First-principles data

A Na_Al center in Ga3AlP4 [P-43m, cubic] (chemically ordered alloy) was studied in DD-RSH-CAM (remark: this charge state isn't settled), where its shortest Na–P bond length, q = -2 equals 2.53 Å and its Na dopant offset from the lattice site at q = -2 equals 0.03 Å.